compound & case & theory & remark & solute binding energy at the most stable site relative to a substitutional site in bulk Rh, negative if bound [eV] \\
\hline
Ag-doped Σ9 (114)[1$\bar{1}$0] symmetric tilt grain boundary of fcc Rh & solute coverage of one atom per 1.23 nm² & RPBE & the same calculation in r2SCAN missed its lab check & -0.74 \\